DFT results

According to the study of adsorption in HSE06 (starting from r2SCAN+rVV10's structures), the (010) surface plane of HgZn₂Te₃ (Cc, #9) has an E_ads of CO (HSE06) of -0.16 eV.
At the the study of adsorption in HSE06 (starting from r2SCAN+rVV10's structures) level, the (110) surface of CuC2N3 (Cmcm) shows an E_ads of CO (HSE06) of -0.20 eV.
According to the study of adsorption in HSE06 (starting from r2SCAN's structures), the (110) surface plane of SnGe₂O₆ (C2/c, #15) (slab: large) has an E_ads of CO (HSE06) of -1.13 eV.
According to the study of adsorption in HSE06 (starting from r2SCAN's structures), the (001) surface plane of NiSi₃P₄ (I-42m, #121) has an E_ads of CO (HSE06) of -1.13 eV.
According to the study of adsorption in HSE06 (starting from r2SCAN's structures), the (001) surface plane of Ti₃ZnB₄ (Pmmm, #47) has an E_ads of CO (HSE06) of -3.815 eV.
At the the study of adsorption in HSE06 (starting from r2SCAN+rVV10's structures) level, the (111) surface plane of TlAuBr₄ (C2/c, #15) shows an E_ads of CO (HSE06) of -0.06 eV.
According to the study of adsorption in HSE06 (starting from r2SCAN's structures), the (100) surface of Fe2Ge3O8 (C2/m) has an E_ads of CO (HSE06) of -0.64 eV, an E_ads of H₂O (HSE06) of -0.68 eV and an E_ads(CO) − E_ads(H₂O) (HSE06) of 0.04 eV.
According to the study of adsorption in HSE06 (starting from r2SCAN's structures), the (110) surface plane of half-Heusler LiMgAs has an E_ads of CO (HSE06) of -0.30 eV.
At the the study of adsorption in HSE06 (starting from r2SCAN+rVV10's structures) level, the (0001) surface of Rb4AuS (R-3m) shows an E_ads of CO (HSE06) of -0.11 eV.
At the the study of adsorption in HSE06 (starting from r2SCAN's structures) level, the (100) surface plane of Ni₄TiGeO₈ (F-43m, #216) shows an E_ads of CO (HSE06) of -0.36 eV, an E_ads of H₂O (HSE06) of -1.10 eV and an E_ads(CO) − E_ads(H₂O) (HSE06) of 0.74 eV.
At the the study of adsorption in HSE06 (starting from r2SCAN's structures) level, the (001) surface of Mo2Be3B2 (C2/m) shows an E_ads of CO (HSE06) of -2.232 eV.
According to the study of adsorption in HSE06 (starting from r2SCAN's structures), the (31-2) surface plane of Ti₃Ta₂C₄ (C2/m, #12) has an E_ads of CO (HSE06) of -2.572 eV.